Simulation summary

Crystal, Case, Method, Remark, Bond length W-H [Å], Bond length W-O [Å], Shortest bond length W-W [Å], Longest bond length W-W [Å]
W(110)-(2×1) with 0.5 ML of O in threefold hollow sites, "surface W atom (bonded to H, O and 10 W; 1.1 Å below the adsorbate-free surface's top heavy atom) beside the adsorbed product of the step NH3 → NH2* + H* (NH3 dissociates at a bond to H), adsorption density 0.88 nm⁻²", r2SCAN+rVV10, the product may have lower forms, 1.84, 2.07, 2.63, 3.22